DFT results

1. amorphous Al₂O₃ with 7.2 OH per 100 Å² of surface, dicarbonyl(methylcyclopentadienyl)(nitrosyl)molybdenum adsorbed on a full inhibitor layer of bis(dimethylamino)dimethylsilane (bound by SiMe2(NMe2)2 + H* → SiC4H12N* + C2H7N; 1.8 per nm²), less one molecule per cell,, cell footprint 1.11 nm², gas pressure set to 10 Pa: transition-state theory on optB88-vdW//r2SCAN+rVV10 (remark: not checked against measurements; one patch of a glass that a learned potential made; the slab has a lower form; with estimated vibrations) log10 of the fractional coverage of physisorbed or chemisorbed intact molecules in equilibrium with the gas at 250 °C, not counting reactions -3.9
2. NH₂/NH-terminated amorphous Si₃N₄ (4.3 NH₂/nm², 4.3 NH/nm²), WF6 adsorbed on a full inhibitor layer of acetic acid (bound by AcOH + NH2* → C2H3O2* + NH3; 4.3 per nm²), less one molecule per cell,, in-plane cell area 1.16 nm²: r2SCAN+rVV10 (remark: one patch of a glass that a learned potential made; the slab has a lower form) nearest-neighbor distance from the molecule's W to surface N 2.24 Å, height of the precursor W atom above the topmost heavy atom of the undisturbed layer -0.9 Å, Bader charge of the adsorbate -0.32 e
3. AlN(0001) with its top Al layer fully capped by NH₂ and NH₃ in a 3:1 ratio, F atom (in C4HF5; bonded to C; F-C 1.39 Å; one of 3 alike) of reacted hexafluorobutadiene (split into C4HF5 (with H from the slab, on N) and F (with no bond to the surface)), 1.00 nm⁻² coverage: PBEsol ΔSCF on r2SCAN+rVV10 geometries (remark: its lab check passed, but had no case like this; the slab has an unscreened polarization field; the slab's own field lowers the top's lines by roughly 0.55 eV against the substrate's; other products may be lower) F 1s BE (vs. E_vac of the adsorbate-free surface, one-point calibration to experiment) 690.18 eV
4. bare Ru(0001) slab, C atom (bonded to 2 H, O and C) of intact adsorbed EtOH, 0.99 nm⁻² coverage: PBEsol ΔSCF on r2SCAN+rVV10 geometries C 1s core-level binding energy (CLBE, Fermi-level reference, aligned to one measured peak) 286.18 eV
5. fluorinated β-Ga2O3(010), with 11.6 F per nm², reaction GaCl3* → Ga vacancy + GaCl3(g) at a top Ga atom (originally bonded to 3 F and 2 O), 1.37 nm² cell: ωB97M-V//r2SCAN+rVV10 (remark: not checked against measurements; a state may be metastable; the surface is metastable, as it has a lower form) ΔE_des of the etch product 3.56 eV
6. ruthenium monoaluminide (Pm3̄m), Li at the Al position (LiAl), rich conditions defined by equilibrium with the elemental solids or by vacancy formation energies falling to zero, other intermetallic or compound phases disregarded: r2SCAN (remark: not checked against measurements) solution energy of Li under Ru-rich conditions, relative to bulk Li 1.29 eV, solution energy of Li under Al-rich conditions, relative to bulk Li 2.72 eV
7. SiI₃/t-MoSi₂(112) (Si-terminated): rev-vdW-DF2 (remark: this method missed its lab check) energy of formation from HI(g), SiH₄(g) and H₂(g) -3.58 eV
8. isolated slab with 10 metal-atom layers built from bulk P42/nmc ZrO₂ in the (100) orientation, Miller indices referred to a 3.6 × 3.6 × 5.2 Å cell, clean surface: r2SCAN+rVV10 (remark: this method missed its lab check; it may have no barrier to the lower form; only metastable) Δd_1,2/d_bulk (cation layers counted from the surface, average of both surfaces) -16.2 %, Δd_2,3/d_bulk (cation layers counted from the surface, average of both surfaces) 9.4 %, Δd_3,4/d_bulk (cation layers counted from the surface, average of both surfaces) -2.7 %, Δd_4,5/d_bulk (cation layers counted from the surface, average of both surfaces) 1.5 %, Δd_5,6/d_bulk (cation layers counted from the surface, average of both surfaces) -0.7 %
9. (101)-oriented α-cristobalite SiO₂ with a single-silanol surface concentration of 4.9 × 10¹⁴ cm⁻², C atom (in C2H5S; bonded to 2 H, C and S) of the adsorbed product of the step OH* + EtSH → SEt* + H2O, 0.61 nm⁻² coverage: HSE06 ΔSCF on r2SCAN+rVV10 geometries (remark: not checked against measurements; the product may have lower forms) core-level C 1s binding-energy shift (relative to C bonded to 2 H, C and S in gaseous EtSH) -0.26 eV
10. L12 scandium trialuminide, Ga at the Al position (GaAl): PBEsol (remark: not checked against measurements) trace of the relaxation volume tensor -1.0 Å^3, (dE_f/dε_∥)_min over orientations, (001) biaxial strain, tension positive 8 meV/%, maximum dE_f/dε over defect orientations for biaxial tensile strain in the (001) plane 11 meV/%, strain derivative of the defect formation energy for uniaxial stress along [100] (tensile strain positive), minimum over defect orientations 2 meV/%, rate of change of the formation energy with uniaxial-stress tensile strain along [100], highest value over orientations 4 meV/%
11. (001)-oriented SrNbO₃/P4mm-PbZr₀.₅Ti₀.₅O₃/SrNbO₃ heterostructure with SrO-terminated electrodes under short-circuit boundary conditions, 17 cation planes thick, ending in (Zr,Ti)O2, ordered alloy, cubic perovskite SrNbO3 strained to fit the film, abrupt single-domain model, at the interface that the polarization points toward: r2SCAN+rVV10 (remark: not checked against measurements) surface density of contacts between the film's O and the electrode's Sr 25.2 per nm², d_min(O_film–Sr_electrode) 2.85 Å, mean contact distance d(O_film–Sr_electrode) 2.85 Å, surface density of contacts between the film's Ti and the electrode's Sr 12.6 per nm², d_min(Ti_film–Sr_electrode) 3.43 Å, mean contact distance d(Ti_film–Sr_electrode) 3.43 Å
12. amorphous In-Ga-Zn oxide (In:Ga:Zn = 2:2:1), Zn atom (bonded to 5 O; 3.03 Å from the defect) at interstitial H (charge +1; as a hydroxyl; nearest metals Ga at 2.3 Å, Ga at 2.5 Å, Ga at 2.5 Å, In at 2.6 Å and Zn at 3.0 Å): LAK on r2SCAN geometries (remark: such values missed their lab check; a learned potential made the glass) ⁶⁷Zn NQCC (C_Q) 13.0 MHz
13. reaction Pt(cyclo[C(CH2)CHCHCHCH])* → Pt* + cyclo[C(CH2)CHCHCHCH]* on Si-terminated PtSi(011) (axes b < a < c): rev-vdW-DF2 (remark: this method missed its lab check; the saddle has no imaginary mode on a rigid slab) forward barrier E_a,fwd, referenced to the adsorbed reactant 0.62 eV
14. fcc Al Σ5(210)[001] STGB (Cd on a host site at the boundary), 0.18 nm² of GB area per Cd atom, stretched perpendicular to the GB plane at 0 K, in-plane lattice parameters fixed, bicrystal of 32 sites, 4.0 Å minimum width, GBs 15 Å apart, strain measured from the undoped bicrystal length, tension taken as positive: RPBE (remark: not fully relaxed) stress along the loading direction at 15% strain 3.1 GPa
15. gas-phase reaction GeCl3(OiPr) → GeCl3(OH) + propene: transition-state theory on ωB97M(2)//PBE0-D3(BJ) (remark: not checked against measurements) base-10 logarithm of the high-pressure limiting rate constant (in s⁻¹) at 200 °C -11.4, base-10 logarithm of the high-pressure limiting rate constant (in s⁻¹) at 300 °C -7.0, base-10 logarithm of the high-pressure limiting rate constant (in s⁻¹) at 400 °C -3.9
16. MgNi₆Si₆ (P6/mmm), r2SCAN-relaxed structure: HSE06 + Boltzmann transport with a constant mean free path (remark: the same calculation in r2SCAN missed its lab check; so anisotropic that a polycrystal's value can lie far from the mean) single-band carrier concentration at 295 K from the absolute value of the mean R_H 2.09 ×10²² cm⁻³, Hall mobility at 295 K normalized to a 1 nm mean free path 2.01 cm²/Vs
17. cyclo[C(CH₂CH₃)(O)CHCHCHCH]* on Ir(211): optB88-vdW//rev-vdW-DF2 (remark: the same calculation in rev-vdW-DF2 missed its lab check) energy of formation from CH₄(g), H₂O(g) and H₂(g) 4.83 eV
18. gas-phase reaction Rh(MeCp)(chd) → Rh(MeCp) + chd, chd: 1,3-cyclohexadiene: ωB97M-V//PBE0-D3(BJ) (remark: not checked against measurements; unsure, as CCSD(T) disagrees) BDE at 298 K 311.8 kJ/mol, ΔG_rxn at 298 K and 1 bar 249 kJ/mol, ΔG_rxn at 500 K and 1 bar 204 kJ/mol, ΔG_rxn at 700 K and 1 bar 160 kJ/mol
19. single Na atom on free-standing graphene with a 3-atom vacancy cluster (trivacancy), at its adsorption site: r2SCAN+rVV10 net Bader charge of Na 0.88 e, Hirshfeld spin moment of Na 0.00 μB, total magnetization 0.08 μB, nearest-neighbour Na–C distance 2.37 Å
20. gas-phase ion-pair formation e⁻ + SnMe3(Me-amd) → SnMe2(Me-amd)⁺ + CH3⁻ + e⁻, Me-amd: N,N'-dimethylacetamidinato: ωB97M-V//ωB97X-D3(BJ) (remark: not checked against measurements) thermochemical threshold at 0 K 7.63 eV
21. C at the Σ5 (210)[001] symmetric tilt grain boundary in bcc Mo, substituting for Mo 1.0 Å from the boundary plane, one solute atom per 0.89 nm²: r2SCAN (remark: this method missed its lab check; the solute relaxes over 1 Å off that site) energy of the segregated solute minus that of the solute on an interstitial site in bulk Mo -1.94 eV
22. diamond-cubic germanium, C at an interstitial site (Cᵢ), net charge +1, 1 unpaired e⁻, 1E20 defects/cc, free-carrier scattering omitted: HSE06 (partly with r2SCAN force constants) + T-matrix and Boltzmann transport (remark: the same calculation in r2SCAN missed its lab check on dopants that give free carriers; leaves out scattering by the defect's spin or reorientation; rough, as its electronic state depends on the k-points) mean phonon-defect scattering rate at 0.5 THz (force-constant perturbation only) 0.099 ns⁻¹, mean phonon-defect scattering rate at 1 THz (force-constant perturbation only) 2.2 ns⁻¹, mean phonon-defect scattering rate at 1.5 THz (force-constant perturbation only) 35 ns⁻¹, mean phonon-defect scattering rate at 2 THz (force-constant perturbation only) 80 ns⁻¹, mean phonon-defect scattering rate at 3 THz (force-constant perturbation only) 45 ns⁻¹, mean phonon-defect scattering rate at 4 THz (force-constant perturbation only) 44 ns⁻¹
23. reaction NH₃* + I* → NH₂* + HI* on Al-terminated θ-CuAl₂(001): optB88-vdW//rev-vdW-DF2 (remark: the same calculation in rev-vdW-DF2 missed its lab check; the barrier may be too low, as DFT didn't follow the whole path; a lower minimum lies just before the saddle) E_act vs. separately adsorbed reactants 1.70 eV
24. B adlayer on the Cu(111) surface, slab cell with a surface area of 0.9 nm²: r2SCAN+rVV10//rev-vdW-DF2 (remark: lies above a mixture of thinner and denser layers in rev-vdW-DF2) average formation energy per adsorbate with respect to BH₃ and H₂ gases, 17.7 adsorbates/nm² -0.76 eV, average formation energy per adsorbate with respect to BH₃ and H₂ gases, 22.2 adsorbates/nm² -0.80 eV
25. amorphous multicomponent oxide with In, Ga and Zn cations in a mole ratio of 3:1:2, O atom (bonded to 3 Ga and 1 Zn; to 1 In and 2 Ga without the defect; 2.58 Å from the defect) at an O vacancy holding two H (charge 0; as two H on metals; the missing O was bonded to 1 In, 1 Ga and 2 Zn; nearest metals Zn at 1.9 Å, Ga at 1.9 Å, Zn at 2.2 Å, In at 2.8 Å and Ga at 3.4 Å): r2SCAN (remark: such values missed their lab check; a learned potential made the glass) ¹⁷O quadrupole coupling constant (C_Q) 3.65 MHz, asymmetry parameter η of the electric field gradient tensor 0.80
26. gas-phase reaction SbH2Et → SbH3 + C2H4: CCSD(T)//PBE0-D3(BJ) (remark: not checked against measurements) 298 K reaction enthalpy 99.9 kJ/mol
27. amorphous HfO₂ with 6.7 OH per 100 Å² of surface, reaction O-H* + Hf(OtBu)4 → O-Hf(OtBu)3* + tBuOH (Hf(OtBu)4 = tetrakis(tert-butoxo)hafnium) at a full inhibitor layer of aniline (bound by aniline + OH* → C6H6N* + H2O; 4.2 per nm²), in-plane cell area 1.19 nm²: r2SCAN+rVV10 (remark: not checked against measurements; a surface atom is drawn up, over an unknown barrier; one patch of a glass that a learned potential made) reaction energy from the separated reactants to the adsorbed products 1.12 eV
28. amorphous In-Ga-Zn oxide (In:Ga:Zn = 5:1:3), In atom (bonded to 5 O at 2.11 to 2.17 Å), defect-free, quenched sample 1: LAK on r2SCAN geometries (remark: such values missed their lab check, which had only other elements; a learned potential made the glass) C_Q (e²qQ/h) of ¹¹⁵In 136 MHz
29. a-InGaZnO₄ (cooling rate 270 K/ps), O atom (of a hydroxyl; neighbours In at 2.12 Å (which has 6 O), In at 2.30 Å (6 O), In at 2.41 Å (4 O); H at 1.022 Å; 1.02 Å from the defect) at interstitial H (charge -1; as a hydroxyl; nearest metals Zn at 2.6 Å, In at 2.7 Å, In at 2.7 Å, In at 2.7 Å and In at 2.9 Å): r2SCAN ΔSCF (remark: a learned potential made the glass; it may ionize in a larger cell; metals trap two of the electrons, and in HSE06 such forms are almost never as stable as charge +1; without the cell's charged background, about 0.2 eV higher per unit of positive charge) oxygen 1s core-level binding energy minus its mean value in the film without defects 0.47 eV
30. gas-phase reaction BCl2(NCO) → BCl2 + NCO: ωB97M(2)//PBE0-D3(BJ) (remark: not checked against measurements) BDE at 298 K 558.6 kJ/mol
31. Ge–O hydrolysis (cluster: Ge(OH)₂F-OGe(OH)₃, model for: GeO₂, reagent and solvent: water), in neat water with 3 additional explicit waters, associative route: LC-ωPBE-D3(BJ)/SMD//B3LYP-D4 (remark: this method missed its lab check) ΔG‡ at 25 °C (maximum rise in G from the reactants or any prior minimum) 23.0 kJ/mol, log10 of the Eyring rate constant per bond (s⁻¹) in pure water at 25 °C 8.8
32. the gas-phase dissociative ionization e⁻ + RuMe(CO) → RuMe⁺ + CO + 2 e⁻: PBE0-D3(BJ)//ωB97X-D3(BJ) (remark: not checked against measurements; a ground state's spin is unsure) thermochemical threshold at 0 K 9.63 eV